harmonic transition-state theory on optB88-vdW//rev-vdW-DF2 gives the splitting of surface-bound SiH2Cl2 into adsorbed SiHCl2 and one hydrogen adatom on the silicon-terminated (112) face of tetragonal WSi2 precovered with 14.5 oxygen atoms per square nanometer (supercell area of 1.24 nm²) (remark: the same calculation in rev-vdW-DF2 missed its lab check on clean surfaces' barriers; the surface itself rearranges; it may split as it lands; the layer has a lower arrangement that the search missed; the barrier may be too high, as the path starts above the reactants' lowest state; the layer rearranges into a higher form than its reference, and a lower one may exist; may include a further rebuilding of the surface) a base-10 logarithm of the forward reaction rate constant in s⁻¹ at 200 °C of -15.7, a base-10 logarithm of the forward reaction rate constant in s⁻¹ at 300 °C of -10.8 and a base-10 logarithm of the forward reaction rate constant in s⁻¹ at 400 °C of -7.4.

harmonic transition-state theory on r²SCAN+rVV10//rev-vdW-DF2 predicts that the reaction iPr-dad* → CH3CH(CH3)NCHCNCH(CH3)CH3* + H* on Co/Si-terminated CoSi2(110) (iPr-dad: 1,4-diisopropyl-1,4-diazabutadiene) (remark: the same calculation in rev-vdW-DF2 missed its lab check on barriers) has a base-10 logarithm of the forward reaction rate constant in s⁻¹ at 200 °C of 8.9, a base-10 logarithm of the forward reaction rate constant in s⁻¹ at 300 °C of 9.7, a base-10 logarithm of the forward reaction rate constant in s⁻¹ at 400 °C of 10.3, a log10 kb (s⁻¹ per site, unit coverages) at 300 °C of 6.1 and a log10 of the reactive sticking coefficient at 300 °C of 0.0.

harmonic transition-state theory on r²SCAN+rVV10//rev-vdW-DF2 gives the reaction Mo(PhEt)2* → Mo(cyclo[C(CHCH3)CHCHCHCHCH])(PhEt)* + H* on Mo(321) precovered with 7.8 H per nm² (1.67 nm² cell, PhEt: ethylbenzene) (remark: the same calculation in rev-vdW-DF2 missed its lab check on clean surfaces' barriers; an adsorbate's ring lies on the surface, and has nearly left its metal; may be too fast, as any rise to the separated fragments isn't counted) a base-10 logarithm of the forward reaction rate constant in s⁻¹ at 200 °C of 8.0, a base-10 logarithm of the forward reaction rate constant in s⁻¹ at 300 °C of 8.8 and a base-10 logarithm of the forward reaction rate constant in s⁻¹ at 400 °C of 9.4.

harmonic transition-state theory on r²SCAN+rVV10//rev-vdW-DF2 predicts that the surface step Si(CH3)(CHCH2)* → SiCHCH2* + CH3* on aluminum/copper-terminated η2-CuAl(001), cell axes b < c < a (remark: the same calculation in rev-vdW-DF2 missed its lab check on barriers) has a base-10 logarithm of the forward reaction rate constant in s⁻¹ at 200 °C of 2.9, a base-10 logarithm of the forward reaction rate constant in s⁻¹ at 300 °C of 4.6, a base-10 logarithm of the forward reaction rate constant in s⁻¹ at 400 °C of 5.9 and a log10 kb (s⁻¹ per site, unit coverages) at 300 °C of 6.4.

harmonic transition-state theory on rev-vdW-DF2 gives the reaction Rh(acac)(cod)* + O* → Rh(cyclo[CH2CH2CHCHCH2CHCHCH])(acac)* + OH* on Rh(111) precovered with 5.1 O per nm² (1.57 nm² cell, acac: acetylacetonate, cod: 1,5-cyclooctadiene) (remark: this method missed its lab check on clean surfaces' barriers; may be too fast, as any rise to the separated fragments isn't counted) a log10(kf/s⁻¹) at 200 °C, per site at unit coverages of 0.8, a log10(kf/s⁻¹) at 300 °C, per site at unit coverages of 2.9 and a log10(kf/s⁻¹) at 400 °C, per site at unit coverages of 4.4.

harmonic transition-state theory on rev-vdW-DF2 predicts that the reaction CH3CHCH2N(CH3)CH3* → CH3CHCH2* + N(CH3)2* on Al/Cu-terminated θ-CuAl2(101) (remark: this method missed its lab check on barriers) has a base-10 logarithm of the forward reaction rate constant in s⁻¹ at 200 °C of 3.7, a base-10 logarithm of the forward reaction rate constant in s⁻¹ at 300 °C of 5.6, a base-10 logarithm of the forward reaction rate constant in s⁻¹ at 400 °C of 7.0 and a log10 kb (s⁻¹ per site, unit coverages) at 300 °C of 2.2.

harmonic transition-state theory on rev-vdW-DF2 gives the dissociation step AlH(N(CH3)2)(ad) → AlH(ad) + N(CH3)2(ad) on the Al-terminated NiAl(100) slab (remark: this method missed its lab check on barriers) a base-10 logarithm of the forward reaction rate constant in s⁻¹ at 200 °C of 6.2, a base-10 logarithm of the forward reaction rate constant in s⁻¹ at 300 °C of 7.5, a base-10 logarithm of the forward reaction rate constant in s⁻¹ at 400 °C of 8.4 and a log10 kb (s⁻¹ per site, unit coverages) at 300 °C of 4.4.

harmonic transition-state theory on rev-vdW-DF2 gives the H abstraction step Ir(N,N′-dimethylacetamidinate)(CO)2* → Ir(CH3NC(CH3)NCH2)(CO)2* + H* on iridium(111) at a NH precoverage of 5.6 nm⁻² (1.61 nm² cell, Me-amd: N,N'-dimethylacetamidinate) (remark: this method missed its lab check on clean surfaces' barriers; the layer has a lower arrangement that the search missed; the layer rearranges into a higher form than its reference, and a lower one may exist; the search may have missed a lower arrangement of the layer; may be too fast, as any rise to the separated fragments isn't counted) a base-10 logarithm of the forward reaction rate constant in s⁻¹ at 200 °C of 5.1, a base-10 logarithm of the forward reaction rate constant in s⁻¹ at 300 °C of 6.4, a base-10 logarithm of the forward reaction rate constant in s⁻¹ at 400 °C of 7.3 and a log10(sr) at 300 °C, with sr the reactive sticking coefficient without blocking by the layer of 0.0.

harmonic transition-state theory on r²SCAN+rVV10//rev-vdW-DF2 gives α-H elimination from adsorbed CpRu(CO)2(C2H5) to CpRu(CO)2(CHCH3)* + H* on Ru(0001) precovered with 7.5 CO/nm² (supercell area of 1.59 nm²) (remark: the same calculation in rev-vdW-DF2 missed its lab check on clean surfaces' barriers; may be too fast, as any rise to the separated fragments isn't counted) a base-10 logarithm of the forward reaction rate constant in s⁻¹ at 200 °C of 10.5, a base-10 logarithm of the forward reaction rate constant in s⁻¹ at 300 °C of 10.9, a base-10 logarithm of the forward reaction rate constant in s⁻¹ at 400 °C of 11.2 and a log10(sr) at 300 °C, with sr the reactive sticking coefficient without blocking by the layer of 0.0.

harmonic transition-state theory on rev-vdW-DF2 gives SiH4* → SiH3* + H* on Co/Si-terminated CoSi(100) with 2.6 acac per nm² (1.56 nm² cell, acac: acetylacetonate) (remark: this method missed its lab check on clean surfaces' barriers; the barrier may be too high, as the path starts above the reactants' lowest state) a base-10 logarithm of the forward reaction rate constant in s⁻¹ at 200 °C of 9.0, a base-10 logarithm of the forward reaction rate constant in s⁻¹ at 300 °C of 9.7, a base-10 logarithm of the forward reaction rate constant in s⁻¹ at 400 °C of 10.3 and a log10 kb (s⁻¹ per site, unit coverages) at 300 °C of 12.5.

harmonic transition-state theory on r²SCAN+rVV10//rev-vdW-DF2 predicts that Al(C2H5)3Br(ads) → Al(C2H5)3(ads) + Br(ads) on Al-terminated D023-ZrAl3(110) (remark: the same calculation in rev-vdW-DF2 missed its lab check on barriers) has a base-10 logarithm of the forward reaction rate constant in s⁻¹ at 200 °C of 7.8, a base-10 logarithm of the forward reaction rate constant in s⁻¹ at 300 °C of 8.7, a base-10 logarithm of the forward reaction rate constant in s⁻¹ at 400 °C of 9.4 and a log10 kb (s⁻¹ per site, unit coverages) at 300 °C of 3.7.

harmonic transition-state theory on rev-vdW-DF2 gives the reaction SiHCl2* → SiCl2* + H* on Ni/Si-terminated NiSi(010) (axes b < a < c) (remark: this method missed its lab check on barriers) a base-10 logarithm of the forward reaction rate constant in s⁻¹ at 200 °C of 9.1, a base-10 logarithm of the forward reaction rate constant in s⁻¹ at 300 °C of 9.9, a base-10 logarithm of the forward reaction rate constant in s⁻¹ at 400 °C of 10.4 and a log10 kb (s⁻¹ per site, unit coverages) at 300 °C of 4.3.

harmonic transition-state theory on rev-vdW-DF2 predicts that H transfer to the surface (SiH2I2* → SiHI2* + H*) on the Si-terminated Mo3Si(110) slab with a preadsorbed Cl layer of 8.9 atoms nm⁻² (supercell area of 1.35 nm²) (remark: this method missed its lab check on clean surfaces' barriers; it may split as it lands; the barrier may be too high, as the path starts above the reactants' lowest state; the surface itself rearranges; the layer rearranges into a higher form than its reference, and a lower one may exist) has a base-10 logarithm of the forward reaction rate constant in s⁻¹ at 200 °C of -13.8, a base-10 logarithm of the forward reaction rate constant in s⁻¹ at 300 °C of -9.4 and a base-10 logarithm of the forward reaction rate constant in s⁻¹ at 400 °C of -6.2.

harmonic transition-state theory on RPBE//rev-vdW-DF2 predicts that the reaction Mo(N(CH3)2)4* + H* → Mo(N(CH3)2)3* + HN(CH3)2* on Si-terminated tetragonal MoSi2(112) precovered with 4.8 H per nm² (1.65 nm² cell) (remark: the barrier may be too low, as DFT didn't follow the whole path; DFT didn't follow the whole path; may be too fast, as any rise to the separated fragments isn't counted) has a log10(kf/s⁻¹) at 200 °C, per site at unit coverages of -2.5, a log10(kf/s⁻¹) at 300 °C, per site at unit coverages of 0.2 and a log10(kf/s⁻¹) at 400 °C, per site at unit coverages of 2.1.

harmonic transition-state theory on r²SCAN+rVV10//rev-vdW-DF2 predicts that the elementary step *SiH3Cl → *SiH2Cl + *H on Si-terminated C54-TiSi2(111) in the presence of 10.3 preadsorbed CH3 per nm² (supercell area of 1.36 nm²) (remark: the same calculation in rev-vdW-DF2 missed its lab check on clean surfaces' barriers; the surface itself rearranges; the layer rearranges into a lower form than its reference; the layer has a lower arrangement that the search missed; counts from the reactant's rearranged layer; the top may be too high, as its layer is in a higher form than the reactant's; may include a further rebuilding of the surface; the barrier may be too low, as DFT didn't follow the whole path) has a base-10 logarithm of the forward reaction rate constant in s⁻¹ at 200 °C of -10.1, a base-10 logarithm of the forward reaction rate constant in s⁻¹ at 300 °C of -6.6 and a base-10 logarithm of the forward reaction rate constant in s⁻¹ at 400 °C of -4.1.

harmonic transition-state theory on r²SCAN+rVV10//rev-vdW-DF2 gives the reaction Al(CH3CH(CH2)CH3)3* → Al(CH3CH(CH2)CH3)2* + CH3CH(CH2)CH3* on Al-terminated RuAl(100) precovered with 1.2 chd per nm² (1.61 nm² cell, chd: 1,3-cyclohexadiene) (remark: the same calculation in rev-vdW-DF2 missed its lab check on clean surfaces' barriers; the path may rise further; only an estimate, as no saddle converged; may be too fast, as any rise to the separated fragments isn't counted) a base-10 logarithm of the forward reaction rate constant in s⁻¹ at 200 °C of 10.5, a base-10 logarithm of the forward reaction rate constant in s⁻¹ at 300 °C of 10.8 and a base-10 logarithm of the forward reaction rate constant in s⁻¹ at 400 °C of 11.0.

harmonic transition-state theory on r²SCAN+rVV10//rev-vdW-DF2 predicts that cleavage of SiH3Cl* into SiH3* + Cl* on a TaSi2(10-12) slab terminated by Si and pre-covered by 7.9 CH3 per nm² (supercell area of 1.53 nm²) (remark: the same calculation in rev-vdW-DF2 missed its lab check on clean surfaces' barriers; the surface itself rearranges; an adsorbed state may be short-lived; it may split as it lands; the layer has a lower arrangement that the search missed; the barrier may be far too high, as the path may not begin at the reactant's lowest pose; the saddle has no imaginary mode on a rigid slab; further bonds break past the saddle) has a base-10 logarithm of the forward reaction rate constant in s⁻¹ at 200 °C of 0.6, a base-10 logarithm of the forward reaction rate constant in s⁻¹ at 300 °C of 2.7 and a base-10 logarithm of the forward reaction rate constant in s⁻¹ at 400 °C of 4.2.

harmonic transition-state theory on r²SCAN+rVV10//rev-vdW-DF2 predicts that the surface reaction between NiCl2* and Si(CH3)3* giving NiCl* and SiCl(CH3)3* on nickel (111) (remark: the same calculation in rev-vdW-DF2 missed its lab check on barriers; only an estimate, as no saddle converged) has a log10(kf/s⁻¹) at 200 °C, per site at unit coverages of -6.8, a log10(kf/s⁻¹) at 300 °C, per site at unit coverages of -3.5, a log10(kf/s⁻¹) at 400 °C, per site at unit coverages of -1.2 and a log10 kb (s⁻¹ per site, unit coverages) at 300 °C of 5.0.

harmonic transition-state theory on r²SCAN+rVV10//rev-vdW-DF2 gives the reaction TaCp(CO)3* → Ta(CO)3* + (Cp)* on N-terminated ε-TaN(10-11) (remark: the same calculation in rev-vdW-DF2 missed its lab check on barriers) a base-10 logarithm of the forward reaction rate constant in s⁻¹ at 200 °C of 10.2, a base-10 logarithm of the forward reaction rate constant in s⁻¹ at 300 °C of 11.0, a base-10 logarithm of the forward reaction rate constant in s⁻¹ at 400 °C of 11.5 and a log10 kb (s⁻¹ per site, unit coverages) at 300 °C of 7.4.

harmonic transition-state theory on r²SCAN+rVV10//rev-vdW-DF2 gives the reaction Ni(CH2CHCH2)2* → Ni(CH2CHCH2)(CH2CHCH)* + H* on Si-terminated NiSi2(111) precovered with 15.6 Ni per nm² (1.15 nm² cell) (remark: the same calculation in rev-vdW-DF2 missed its lab check on clean surfaces' barriers; an adsorbed state may be short-lived; the barrier may be too low, as DFT didn't follow the whole path; may be too fast, as any rise to the separated fragments isn't counted) a base-10 logarithm of the forward reaction rate constant in s⁻¹ at 200 °C of 8.8, a base-10 logarithm of the forward reaction rate constant in s⁻¹ at 300 °C of 9.5 and a base-10 logarithm of the forward reaction rate constant in s⁻¹ at 400 °C of 10.0.

harmonic transition-state theory on rev-vdW-DF2 predicts that the surface reaction Ni(CO)2_ads → Ni(CO)_ads + CO_ads on Ni2Al3(10-11), Al termination (remark: this method missed its lab check on barriers) has a base-10 logarithm of the forward reaction rate constant in s⁻¹ at 200 °C of 4.0, a base-10 logarithm of the forward reaction rate constant in s⁻¹ at 300 °C of 5.5, a base-10 logarithm of the forward reaction rate constant in s⁻¹ at 400 °C of 6.6 and a log10 kb (s⁻¹ per site, unit coverages) at 300 °C of 8.6.

harmonic transition-state theory on rev-vdW-DF2 gives the reaction Ti(N(CH3)2)4* → Ti(CH3NCH2)(N(CH3)2)3* + H* on Si/Ti-terminated Ti5Si3(0001) (remark: this method missed its lab check on barriers; the program warned about an electronic state) a base-10 logarithm of the forward reaction rate constant in s⁻¹ at 200 °C of 7.8, a base-10 logarithm of the forward reaction rate constant in s⁻¹ at 300 °C of 8.5, a base-10 logarithm of the forward reaction rate constant in s⁻¹ at 400 °C of 9.0, a log10 kb (s⁻¹ per site, unit coverages) at 300 °C of -2.1 and a log10 of the reactive sticking coefficient at 300 °C of 0.0.